DFT results

SCAN predicts that AlB2Sb3 (space group P3m1) (remark: doubtful: the gap is so narrow that the bands may be crossed or inverted) has a theoretical smallest direct gap of 0.160 eV.

SevenNet-0 (machine-learned potential) predicts that Pd4Cu3 (space group R3) has a softest optical mode frequency at q = 0 (negative if unstable) of 81.41 cm^-1.

GGA-PBEsol gives In4Sn4Bi3Sb (indium tin bismuth antimonide) (space group P-43m) a highest Gamma-point phonon wavenumber of the calculated cell of 108.1 cm^-1.

HSE06 hybrid DFT gives SrLaAg2Bi2 (space group P-3m1) a bulk modulus of 45 GPa.

GGA-PBEsol gives Co3IrSb4Te4 (space group R3) a mean atomic volume of 20.2 Å³ per atom.

rev-vdW-DF2 gives intermetallic TiNbRu3Ga (space group Amm2) a density of states within about 0.2 eV of the Fermi energy of 0.207 states/eV per atom.

r2SCAN meta-GGA predicts that Na3NbSe4 (sodium niobium selenide) (space group I-43m) has a mean atomic volume of 25.8 Å³ per atom.

QSGW gives ScInAlN3 (scandium indium aluminum nitride) (space group P3m1) ((0001) in-plane biaxial strain of -1%) a theoretical smallest direct gap of 3.937 eV.

r2SCAN+SOC predicts that Hf6NiGe2 (hafnium nickel germanide) (space group P-62m) (uniaxial strain ∥ [0001]: +1%) has a theoretical electronic band gap of 0.00 eV.

GGA-PBEsol gives Li2YScSe3S (space group Pm) (remark: doubtful) a ⟨ε_∞⟩ of 7.557 and a n_∞ (orientational average) of 2.749.

GGA-PBEsol gives Co3RhSi8 (cobalt rhodium silicide) (space group P422) a density of states within about 0.4 eV of the Fermi energy of 0.347 states/eV per atom, a highest Gamma-point phonon wavenumber of the calculated cell of 421.2 cm^-1 and an E_mix (ref. CoSi2 and RhSi2, both I4/mcm) of 18.21 meV/atom.

GGA-PBEsol predicts that Ba2Y2Ag2S2Te3Se (space group Cm) (remark: doubtful) has a static dielectric constant ε_0 of 17.4.

DD-RSH-CAM predicts that Sc4Al3GaO12 (scandium aluminum gallium oxide) (space group P-1) has a theoretical smallest direct gap of 8.551 eV.

GGA-PBEsol predicts that ordered Ba0.5Ca0.5Te (space group R-3m) has a theoretical electronic band gap of 1.24 eV.

GGA-PBEsol gives cesium bismuth bromide perovskite ((0001) in-plane biaxial strain of +3%) a strain energy of 3.661 meV/atom and a mean in-plane stress σ_∥ (positive = tensile) of 0.469 GPa.

AM05 predicts that ZrTiPd2Cu2In2 (space group P-4m2) has a formation energy of -0.45 eV per atom.

MACE-MPA-0 (machine-learned potential) gives Zr4As3PTe2Se2 (space group P1) a bulk modulus of 72 GPa.

PBEsol+DMFT gives intermetallic LaZr2Ni (space group P4/mmm) a theoretical electronic band gap of 0.00 eV.

HSE06 hybrid DFT predicts that CaMg3H4N4 (space group P2) has an average distance from Mg to its 4 nearest neighbors of 2.169 Å and an average distance from Ca to its 4 nearest neighbors of 2.320 Å.

HSE06 hybrid DFT predicts that CuAlSnTe4 (copper aluminum tin telluride) (space group I-4) has a mean atomic volume of 31.8 Å³ per atom.

HSE06 hybrid DFT predicts that Ta3TiC2Sn2 (space group P3m1) (remark: doubtful: it includes the strain energy of another functional's geometry) has a formation energy of -0.55 eV per atom.

DD-RSH-CAM gives Zn6S5Te (space group Cm) (uniaxial strain ∥ [010]: +1%) a theoretical smallest direct gap of 2.315 eV.

GGA-PBEsol predicts that GaBr2I (space group P6_3/mmc) ((11-20) in-plane biaxial strain of -0.5%) (remark: without LO-TO splitting) has a highest phonon wavenumber at q = 0 (without LO–TO splitting) of 202 cm^-1.

DD-r2SCANH gives MgCd3Se4 (space group P3m1) a theoretical electronic band gap of 2.41 eV.